Calculated properties

Si: the Si(001) surface with 1 Cl and 2 Ge added, structure 82f980; PBEsol; total energy change from the initial state -1.26 eV
SiC: 4H-SiC with 1 O added, and 2 C and 1 Si removed, in charge state +2, structure 2fb7d6; PBEsol; total energy change from the initial state -3.00 eV
HfO2: polar orthorhombic HfO2 with 1 C and 1 Zr added, and 1 Hf and 2 O removed, in charge state +2, structure 63090c; PBEsol; total energy change from the initial state -0.66 eV
Al2O3: the α-Al2O3(0001) surface with 2 F and 2 H added, structure 6f907d; r2SCAN; total energy change from the initial state -0.38 eV
configuration 34780b of the In2O3 defect in the −1 charge state, with 3 In removed and 2 Ga, 1 O and 1 Si inserted; PBEsol; total energy change from the initial state 0.07 eV
GaN: the GaN(10−10) surface with 1 Ga and 4 H added, structure 9d1ee0; PBEsol; total energy change from the initial state -0.47 eV
AlN: AlN with 2 O added and 3 N removed, in charge state +2, structure 1f754c; PBEsol; total energy change from the initial state -1.21 eV
InSe: monolayer InSe with 2 O and 1 H added, and 1 In and 1 Se removed, structure df2f15; r2SCAN; total energy change from the initial state -0.44 eV